compound; space group; system; experimental value; method; result
bismuth scandium aluminum oxide Bi2ScAlO6; P4/mmm, #123; -; -; GGA-PBEsol; "unit cell dimension a 3.918 Å; c lattice constant 7.693 Å; crystallographic density Dx 8.239 g/cm3; mean nearest-neighbour distance 2.060 Å"
HoFe2SiC; Cmcm, #63; -; -; GGA-PBE; "unit cell dimension a 3.729 Å; b-axis lattice constant 10.39 Å; c lattice constant 6.748 Å"
SnPtS2Se2; Pm, #6; at 8 GPa; -; PBE+D3(BJ); "unit cell dimension a 4.796 Å; b-axis lattice constant 3.683 Å; c lattice constant 6.345 Å; crystallographic density Dx 7.940 g/cm3; mean nearest-neighbour distance 2.455 Å; minimum distance from S to its nearest neighbors 2.407 Å"
copper iron tin sulfide Cu2FeSnS4; Fmm2, #42; -; Cu2FeSnS4 (stannite, I-42m): density = 4.4 g/cm³ (average for mineral); GGA-PBEsol; "unit cell dimension a 7.601 Å; b-axis lattice constant 7.610 Å; c lattice constant 10.50 Å; crystallographic density Dx 4.700 g/cm3; mean nearest-neighbour distance 2.276 Å; minimum distance from Sn to its nearest neighbors 2.484 Å"
In8P5As3; Pm; -; -; GGA-PBE; "unit cell dimension a 6.996 Å; b-axis lattice constant 8.532 Å; c lattice constant 7.386 Å; crystallographic density Dx 4.890 g/cm3; mean nearest-neighbour distance 2.596 Å; β (conventional cell) 90.01 degrees"
Nb3V3S8; Pm; -; -; GGA-PBEsol; "unit cell dimension a 9.260 Å; b-axis lattice constant 3.275 Å; c lattice constant 9.279 Å; crystallographic density Dx 4.681 g/cm3; mean nearest-neighbour distance 2.379 Å; β (conventional cell) 119.8 degrees"
sodium tantalum niobium oxide Na2TaNbO6; R3, #146; +1.5% uniaxial strain along [0001]; -; GGA-PBE; "unit cell dimension a 5.529 Å; c lattice constant 14.03 Å; crystallographic density Dx 5.577 g/cm3; mean nearest-neighbour distance 2.021 Å; maximum first-shell bond length around sodium 2.586 Å; average transverse strain -0.336 %"
tantalum nitride Ta5N6; P63/mcm, #193; +1% uniaxial strain along [11-20]; unstrained Ta5N6 (hexagonal, P63/mcm): a = 5.16, c = 10.27 Å (X-ray and neutron diffraction); GGA-PBE; "unit cell dimension a 5.221 Å; c lattice constant 10.43 Å; crystallographic density Dx 13.26 g/cm3; mean nearest-neighbour distance 2.154 Å; minimum distance from N to its nearest neighbors 2.138 Å; maximum first-shell bond length around nitrogen 2.213 Å"